Simulation summary

Mn4Al3 intermetallic [C2/m, monoclinic] | DFT-r2SCAN | shear modulus G 56.6 GPa | modulus of elasticity in tension 136 GPa | Poisson coefficient 0.20 | volumetric mass density 4.94 g/cm³ | modulus of hydrostatic compression 73.3 GPa | elastic anisotropy (universal index) 2.1